Simulation summary

compound; space group; case; theory; remark; result
Ca2Cu7Al3; P2/m; -; HSE12; -; density of states within about 0.4 eV of the Fermi level 0.332 states/eV per atom
LaScP; I4/mmm; -; r2SCAN+SOC; -; density of states within about 0.4 eV of the Fermi level 1.112 states/eV per atom
Ti2ZnN; P6_3/mmc; niobium atom occupying a titanium lattice site (Nb(Ti)), 1 of 16 replaced; HSE06; -; density of states within about 0.4 eV of the Fermi level 0.359 states/eV per atom
ordered NbWS3.5Se0.5; P1; neutral antisite selenium on the sulfur sublattice (Se(S)) (site 5 of 7), simulation box of 24 atoms; r2SCAN; -; density of states within about 0.4 eV of the Fermi level 0.448 states/eV per atom
Mg2Ag5Cu; Pbam; -; HSEsol; -; density of states within about 0.4 eV of the Fermi level 0.236 states/eV per atom
bcc gold; -; -; LDA; -; density of states within about 0.4 eV of the Fermi level 0.280 states/eV per atom
Sc4TiN4; I4/m; -; r2SCAN; -; density of states within about 0.4 eV of the Fermi level 0.427 states/eV per atom
Au3In4; I-43d; neutral missing indium atom (V(In)), simulation box of 28 atoms; PBEsol; doubtful; density of states within about 0.4 eV of the Fermi level 0.317 states/eV per atom
Nb8RuAl3C4; Imm2; neutral Ru interstitial, 32-atom cell; r2SCAN+SOC; -; density of states within about 0.4 eV of the Fermi level 0.448 states/eV per atom
AuSnSb; R3; -; SCAN; -; density of states within about 0.4 eV of the Fermi level 0.419 states/eV per atom
Sr2PdNi3As4; P-4m2; neutral As interstitial, 30-atom cell; HISS; -; density of states within about 0.4 eV of the Fermi level 0.330 states/eV per atom
Cu2MnGeS4; I-42m; Cd substituting for Cu, 1 in 8; PBEsol; -; "density of states within about 0.4 eV of the Fermi level 0.156 states/eV per atom; spin polarisation near the Fermi level -55.52 %; net spin moment of the cell 19 μB; largest spin moment on one atom 3.902 μB"
LaNi3Zn2; P6/mmm; neutral antisite zinc on the lanthanum sublattice (Zn(La)), simulation box of 36 atoms; HSE06; -; density of states within about 0.4 eV of the Fermi level 0.327 states/eV per atom
Nb2GaC MAX phase; P63/mmc; Sn substituting for Ga, 1 in 8; HSE12; -; density of states within about 0.4 eV of the Fermi level 0.289 states/eV per atom
Ta5Nb3N8; Amm2; -; optB88-vdW; -; density of states within about 0.4 eV of the Fermi level 0.182 states/eV per atom
Zr3Ir; Pm-3n; -; PBEsol; -; "density of states within about 0.4 eV of the Fermi level 1.165 states/eV per atom; highest zone-centre vibration of the computed cell 250.5 cm⁻¹"